Computed values

Calculations on gaseous SiCl2Br (name: bromodichlorosilyl radical) with ωB97M-V without VV10//ωB97X-D3(BJ) (remark: not checked against measurements) yield a mean static electronic polarizability ⟨α⟩ of 11.5 Å³.

With ωB97M-V without VV10//ωB97X-D3(BJ), we obtain for gaseous TaClBr3 (name: tribromochlorotantalum) (remark: not checked against measurements) a mean static electronic polarizability ⟨α⟩ of 18.4 Å³.

Calculations on gaseous GaHMe (name: hydrido(methyl)gallium) with ωB97M-V without VV10//ωB97X-D3(BJ) (remark: not checked against measurements) yield a mean static electronic polarizability ⟨α⟩ of 7.90 Å³.

Calculations on gaseous LaF3 (name: lanthanum trifluoride) with ωB97M-V without VV10//ωB97X-D3(BJ) (remark: not checked against measurements) yield a mean static electronic polarizability ⟨α⟩ of 5.29 Å³.

Calculations on gaseous NHCl (name: chlorohydridonitrogen) with ωB97M-V without VV10//ωB97X-D3(BJ) (remark: not checked against measurements) yield a mean static electronic polarizability ⟨α⟩ of 3.80 Å³.

Calculations on gaseous ReO(NH2) (name: amidooxorhenium) with ωB97M-V without VV10//ωB97X-D3(BJ) (remark: not checked against measurements) yield a mean static electronic polarizability ⟨α⟩ of 9.23 Å³.

With ωB97M-V without VV10//ωB97X-D3(BJ), we obtain for gaseous Si(CF3)Cl (name: chloro(trifluoromethyl)silicon) (remark: not checked against measurements) a mean static electronic polarizability ⟨α⟩ of 8.72 Å³.

Calculations on gaseous GeH (name: germylidyne radical) with ωB97M-V without VV10//ωB97X-D3(BJ) (remark: not checked against measurements) yield a mean static electronic polarizability ⟨α⟩ of 6.50 Å³.

With ωB97M-V without VV10//ωB97X-D3(BJ), we obtain for gaseous SeH(SMe) (name: hydrido(methanethiolato)selenium) (remark: not checked against measurements) a mean static electronic polarizability ⟨α⟩ of 9.63 Å³.

With ωB97M-V without VV10//ωB97X-D3(BJ), we obtain for gaseous Zr(OEt)3 (name: triethoxozirconium) (remark: not checked against measurements) a mean static electronic polarizability ⟨α⟩ of 21.8 Å³.

Calculations on gaseous CH2FCH2 (name: 2-fluoroethyl radical) with ωB97M-V without VV10//ωB97X-D3(BJ) (remark: not checked against measurements) yield a mean static electronic polarizability ⟨α⟩ of 4.29 Å³.

With ωB97M-V without VV10//ωB97X-D3(BJ), we obtain for gaseous Ge(SiCl3)Cl3 (name: trichloro(trichlorosilyl)germane) (remark: not checked against measurements) a mean static electronic polarizability ⟨α⟩ of 20.4 Å³.

With ωB97M-V without VV10//ωB97X-D3(BJ), we obtain for gaseous SbH2(OEt) (name: ethoxodihydridoantimony) (remark: not checked against measurements) a mean static electronic polarizability ⟨α⟩ of 10.9 Å³.

Calculations on gaseous Mg(OEt) (name: ethoxomagnesium) with ωB97M-V without VV10//ωB97X-D3(BJ) (remark: not checked against measurements) yield a mean static electronic polarizability ⟨α⟩ of 11.9 Å³.

With ωB97M-V without VV10//ωB97X-D3(BJ), we obtain for gaseous Ga(NMe3) (name: (trimethylamine)gallium) (remark: not checked against measurements) a mean static electronic polarizability ⟨α⟩ of 17.5 Å³.

Calculations on gaseous Rh(NH2)(OAc)2 (name: bis(acetato)(amido)rhodium) with ωB97M-V without VV10//ωB97X-D3(BJ) (remark: not checked against measurements) yield a mean static electronic polarizability ⟨α⟩ of 16.5 Å³.

With ωB97M-V without VV10//ωB97X-D3(BJ), we obtain for gaseous TaMe3 (name: trimethyltantalum) (remark: not checked against measurements; a ground state's spin is unsure; spin-contaminated) a mean static electronic polarizability ⟨α⟩ of 14.7 Å³.

Calculations on gaseous NbS (name: niobium monosulfide) with ωB97M-V without VV10//ωB97X-D3(BJ) (remark: not checked against measurements) yield a mean static electronic polarizability ⟨α⟩ of 15.6 Å³.

Calculations on gaseous SnH3(SMe) (name: trihydrido(methanethiolato)tin) with ωB97M-V without VV10//ωB97X-D3(BJ) (remark: not checked against measurements) yield a mean static electronic polarizability ⟨α⟩ of 11.4 Å³.

With ωB97M-V without VV10//ωB97X-D3(BJ), we obtain for gaseous SbH2F (name: fluorodihydridoantimony) (remark: not checked against measurements) a mean static electronic polarizability ⟨α⟩ of 6.30 Å³.

Calculations on gaseous Ta(NtBu)(NMe2)3 (name: (tert-butylimido)tris(dimethylamido)tantalum) with ωB97M-V without VV10//ωB97X-D3(BJ) (remark: not checked against measurements) yield a mean static electronic polarizability ⟨α⟩ of 31.2 Å³.

With ωB97M-V without VV10//ωB97X-D3(BJ), we obtain for gaseous WCl2(NH2) (name: amidodichlorotungsten) (remark: not checked against measurements) a mean static electronic polarizability ⟨α⟩ of 11.9 Å³.

Calculations on gaseous SiI (name: iodosilylidyne radical) with ωB97M-V without VV10//ωB97X-D3(BJ) (remark: not checked against measurements) yield a mean static electronic polarizability ⟨α⟩ of 10.6 Å³.

Calculations on gaseous RuH(CO)4 (name: tetracarbonylhydridoruthenium) with ωB97M-V without VV10//ωB97X-D3(BJ) (remark: not checked against measurements) yield a mean static electronic polarizability ⟨α⟩ of 14.7 Å³.

With ωB97M-V without VV10//ωB97X-D3(BJ), we obtain for gaseous n-C3F7I (name: heptafluoro-1-iodopropane) (remark: not checked against measurements) a mean static electronic polarizability ⟨α⟩ of 11.6 Å³.

With ωB97M-V without VV10//ωB97X-D3(BJ), we obtain for gaseous GaMe2(OSiMe3) (name: dimethyl(trimethylsiloxo)gallium) (remark: not checked against measurements) a mean static electronic polarizability ⟨α⟩ of 17.6 Å³.

Calculations on gaseous MoCl3(NCMe)2 (name: bis(acetonitrile)trichloromolybdenum) with ωB97M-V without VV10//ωB97X-D3(BJ) (remark: not checked against measurements) yield a mean static electronic polarizability ⟨α⟩ of 23.0 Å³.

With ωB97M-V without VV10//ωB97X-D3(BJ), we obtain for gaseous AsH3 (name: arsine) (remark: not checked against measurements) a mean static electronic polarizability ⟨α⟩ of 5.28 Å³.

With ωB97M-V without VV10//ωB97X-D3(BJ), we obtain for gaseous Nb(NtBu)Cl (name: (tert-butylimido)chloroniobium) (remark: not checked against measurements) a mean static electronic polarizability ⟨α⟩ of 20.2 Å³.

With ωB97M-V without VV10//ωB97X-D3(BJ), we obtain for gaseous ScCl2(NHMe) (name: dichloro(methylamido)scandium) (remark: not checked against measurements) a mean static electronic polarizability ⟨α⟩ of 12.6 Å³.

Calculations on gaseous SiHFI2 (name: fluorodiiodosilane) with ωB97M-V without VV10//ωB97X-D3(BJ) (remark: not checked against measurements) yield a mean static electronic polarizability ⟨α⟩ of 13.9 Å³.

With ωB97M-V without VV10//ωB97X-D3(BJ), we obtain for gaseous CoCl2(SMe2) (name: dichloro(dimethyl sulfide)cobalt) (remark: not checked against measurements) a mean static electronic polarizability ⟨α⟩ of 15.2 Å³.